First-principles data

We ran SevenNet-0 (machine-learned potential) on ScPd₄Au (F-43m) and found that its lowest ω_opt(Γ) (< 0 if imaginary) is -62.16 cm⁻¹.
When MgHg₂MnTe₄ (P-4m2) is calculated with DFT-PBEsol (remark: not the ground state), the lowest ω_opt(Γ) (< 0 if imaginary) is 21.86 cm⁻¹.
We ran optB88-vdW on NaLiBeS₂ (Ima2) (remark: doubtful: it includes the strain energy of another functional's geometry) and found that its ΔE_mix vs. Ibam Na₂BeS₂ and Ibam Li₂BeS₂ is 22.51 meV per atom.
We ran DFT-PBEsol on Hg5Se4Te (R3m) (remark: without LO-TO splitting) and found that its highest-frequency Γ mode without LO–TO splitting is 173 cm⁻¹.
When SnSi₄C₂Ge₃ (Imm2) is calculated with rMS-RPBEl, the cell volume per atom is 17.4 A^3/atom.
We ran PET-OMAD-S (machine-learned potential) on IrSnTe₄ (C2/m) (+4.5% [001] uniaxial strain) and found that its cell volume per atom is 27.0 A^3/atom.
When ZnS (P3m1) ((10-10)-plane biaxial strain: -1.5%, cell clamped out of plane) is calculated with PET-OMAD-S+D3(BJ) (machine-learned potential), the ΔE vs. the undeformed cell is 5.087 meV per atom and the average in-plane stress (tensile positive) is -3.013 GPa.
When spinel Mg₂GeO₄ (+3% [001] uniaxial strain) is calculated with DFT-PBEsol, the lowest ω_opt(Γ) (< 0 if imaginary) is 191.6 cm⁻¹.